DFT results

Within RPBE on rescaled r²SCAN geometries, the V_P–O complex in MoP (space group P-6m2, hexagonal) (O next to 3 Mo) (remark: not checked against measurements) is found to have a binding energy of interstitial O to the vacancy (positive if they attract, without zero-point energy) of 2.62 eV and a binding energy of interstitial O to the vacancy (positive if they attract, with zero-point energy from r2SCAN) of 2.64 eV.